r2SCAN meta-GGA run on davemaoite (calcium metasilicate) (space group Pm-3m), (110)-plane biaxial strain: +1.5% finished: ρ_calc = 4.138 g/cm^3, ⟨d_NN⟩ = 1.940 Å, shortest bond length from O to its first coordination sphere = 1.793 Å, d_max from O to its first coordination shell = 1.812 Å, perpendicular strain ε_⊥ along the (110) normal = -0.624 %; vs observed: unstrained CaSiO3 (perovskite, Pm-3m): density = 4.23 g/cm³ (298 K)
DFT (PBEsol) run on Y4C2SSe (space group P-6m2) finished: ρ_calc = 5.327 g/cm^3, ⟨d_NN⟩ = 2.599 Å, a-axis length = 3.694 Å, length of lattice vector c = 12.95 Å, mean Y-site bond distance (CN = 3) = 2.512 Å
r2SCAN meta-GGA run on YIn5O9 (space group Cm) finished: ρ_calc = 7.136 g/cm^3, ⟨d_NN⟩ = 2.139 Å, a-axis length = 13.68 Å, lattice constant b = 3.344 Å, length of lattice vector c = 8.395 Å, β (conventional cell) = 102.0 °
r2SCAN meta-GGA run on In2Al4N3As3 (space group P3m1) finished: ρ_calc = 4.675 g/cm^3, ⟨d_NN⟩ = 2.092 Å, a-axis length = 3.714 Å, length of lattice vector c = 17.97 Å, mean N-site bond distance (CN = 4) = 2.131 Å
r2SCAN meta-GGA run on Ta2Cu (space group I4/mcm) finished: ρ_calc = 14.86 g/cm^3, ⟨d_NN⟩ = 2.576 Å, a-axis length = 6.295 Å, length of lattice vector c = 4.799 Å, mean Cu-site bond distance (CN = 10) = 2.611 Å
r2SCAN meta-GGA run on SnHfO3 (space group R3m) finished: ρ_calc = 8.063 g/cm^3, ⟨d_NN⟩ = 2.057 Å, a-axis length = 5.847 Å, length of lattice vector c = 7.203 Å, mean Sn-site bond distance (CN = 3) = 2.228 Å
r2SCAN meta-GGA run on aluminum antimonate (space group Cmcm) finished: ρ_calc = 5.101 g/cm^3, ⟨d_NN⟩ = 1.865 Å, a-axis length = 5.411 Å, lattice constant b = 8.629 Å, length of lattice vector c = 5.933 Å, mean Sb-site bond distance (CN = 4) = 1.887 Å
r2SCAN meta-GGA run on Hg8S6TeSe (space group Pm) finished: ρ_calc = 7.550 g/cm^3, ⟨d_NN⟩ = 2.588 Å, a-axis length = 6.985 Å, lattice constant b = 8.529 Å, length of lattice vector c = 7.397 Å, β (conventional cell) = 90.08 °